Computed values

Ti₂Si₃C₅ [P3m1] by MACE-MPA-0 (machine-learned potential) => volume per atom 11.6 A^3/atom